Formula; Space group; Case; Theory; Density of states N(E) averaged over approximately E_F ± 0.4 eV [states/eV per atom]
cubic Ti4N; Pm-3m, no. 221; neutral titanium self-interstitial, 35 atoms per supercell; r2SCAN; 0.894